Formula & Symmetry & System & Theory & Result \\
\hline
hexagonal NbTe2 & P-6m2, no. 187 & -3% uniaxial strain along [1-100] & OFR2 & density of states within about 0.4 eV of the Fermi energy 0.780 states/eV per atom \\
trigonal VPt4Si5 & P3m1, no. 156 & +2.4% biaxial strain in the (0001) plane & r²SCAN & cell volume per atom 16.6 A^3/atom \\